Computed values

Compound & Symmetry & Case & Functional & Result \\
\hline
rhombohedral GaS$_{2}$V & R$\bar{3}$m, #166 & - & r2SCAN & theoretical density 4.283 g/cm3; average distance from each atom to its closest neighbor 2.420 Å; cell parameter a 3.163 Å; unit cell dimension c 24.80 Å; average distance from the S site to its 4 nearest neighbors 2.420 Å \\
tetragonal CaSO$_{4}$ (calcium sulfate) & I4$_{1}$/a, #88 & in the unit cell of CaSeO$_{4}$ & r2SCAN & electron effective mass 0.49 m₀ \\
monoclinic Ag$_{2}$O$_{4}$SiZn & Pc, #7 & (001) plane strained biaxially by +1.6% & r2SCAN & theoretical direct gap E$_{g}$,dir 1.051 eV \\
Au4Cu3Hg & I4/mmm & - & PBEsol & V/N 15 Å³/atom \\